Computed values

The etch step (*N)2(*NH)SiCl + HCl(g) → (*N)(*NH)SiCl2 + *NH (HCl breaking the Si-N back bond (to *N)) on β-Si3N4(0001) with 6.0 Cl and 6.0 NH per nm² (1.50 nm² cell) was studied in RPBE//r2SCAN+rVV10 (remark: not checked against measurements; the product is barely a minimum), where its reaction energy from separated reactants to product equals 3.32 eV.
dissociation of adsorbed cyclo[C(C(CH)(CH3))CHCHC(CH3)(O)CHCH] into cyclo[C(C(CH)(CH3))CCHC(CH3)(O)CHCH]* and H* on Ru(10-11) was studied in optB88-vdW//rev-vdW-DF2 (remark: not checked against measurements), where its energy of reaction with all species adsorbed separately equals -0.33 eV.
the reaction Hf(N(CH3)2)3(Cp)* + H* → Hf(N(CH3)2)2(Cp)* + HN(CH3)2* on Hf/N-terminated HfN(100) was studied in r2SCAN+rVV10//rev-vdW-DF2 (remark: this method puts whole depositions too far uphill), where its energy of reaction with all species adsorbed separately equals -0.29 eV.
Within HSE06-D3(BJ)//r2SCAN+rVV10, the ligand transfer F* + B(NMe2)3 → NMe2* + BF(NMe2)2, which hands NMe2 to a top Li atom (originally bonded to 5 F) on LiF(100) (1.18 nm² cell) (remark: not checked against measurements; a surface atom is also pulled from its site) is found to have a reaction energy with products still adsorbed, relative to the separated reactants of 2.00 eV.
Within RPBE//rev-vdW-DF2, the reaction Al(C2H5)2(acac)* → Al(C2H5)2* + acac* on Al-terminated Ni2Al3(10-11) (acac: acetylacetonate) (remark: this method puts whole depositions too far uphill) is found to have an energy of reaction with all species adsorbed separately of 0.34 eV.
Within RPBE//rev-vdW-DF2, the cleavage of Si3H8* into SiH3SiHSiH3* and H* on the (100) face of Co/Si-terminated CoSi predosed with 1.3 iPr-amd per square nanometre (1.56 nm² cell, iPr-amd: N,N'-diisopropylacetamidinate) (remark: not checked against measurements; an adsorbate has partly split; an adsorbed state may be short-lived; it may split as it lands) is found to have an energy of reaction with all species adsorbed separately of 0.21 eV.
Within HSE06-D3(BJ)//r2SCAN+rVV10, the etch step (*Si)3SiCl + HF(g) → (*Si)2SiClF + *SiH (HF breaking the Si-Si back bond) on H-Si(111) surface with each top Si atom singly terminated (1.15 nm² cell) (remark: not checked against measurements; other bonds change too) is found to have a reaction energy from separated reactants to product of -0.06 eV.
Within RPBE//rev-vdW-DF2, the bond-breaking step AlH(CH3)Cl* → AlHCl* + CH3* on the Al/Cu-terminated (101) slab of θ-CuAl2 (remark: this method puts whole depositions too far uphill) is found to have an energy of reaction with all species adsorbed separately of 0.09 eV.
Within RPBE//rev-vdW-DF2, CH3C(C)CH(a) → CH3CC(a) + CH(a), RuAl(110), Al/Ru termination (remark: not checked against measurements) is found to have an energy of reaction with all species adsorbed separately of -0.23 eV.
the surface reaction SiH4* → SiH3* + H* over NiSi(111) (Ni/Si termination) at a Me-amd coverage of 1.9 per nm² (1.54 nm² cell, Me-amd: N,N'-dimethylacetamidinate) was studied in r2SCAN+rVV10//rev-vdW-DF2 (remark: not checked against measurements; an adsorbed state may be short-lived; the layer rearranges into a higher form than its reference, and a lower one may exist; the search may have missed a lower arrangement of the layer), where its energy of reaction with all species adsorbed separately equals -1.10 eV.
Within r2SCAN+rVV10//rev-vdW-DF2, the reaction H2O* → OH* + H* on Rh(211) precovered with 1.7 acac per nm² (1.78 nm² cell, acac: acetylacetonate) (remark: not checked against measurements; the slab's lower magnetic state isn't used) is found to have an energy of reaction with all species adsorbed separately of -0.34 eV.
Within optB88-vdW//rev-vdW-DF2, the CO2* → CO* + O* step on ZrSi2(021) with Si termination and axes c < a < b (remark: not checked against measurements) is found to have an energy of reaction with all species adsorbed separately of -1.20 eV.